First-principles data

IrNiGeSi (Pmn21)
functional: PBEsol
remark: without LO-TO splitting
highest zone-center phonon frequency: 458 cm-1

Mg3AlN3 (P4/mmm)
functional: HISS
lowest optical phonon at the zone centre (negative if imaginary): 130.2 cm⁻¹

vanadium pentoxide (P-1), under 3 GPa
functional: HSE06
computed band gap: 3.36 eV
expt.: V2O5 (orthorhombic, Pmmn) at ambient pressure: optical gap = 2.2 eV (single crystal, optical absorption edge)

MoSi2-type AlAu2, -0.5% (001) biaxial strain
functional: PBEsol+SOC
volume: 16.0 Å³/atom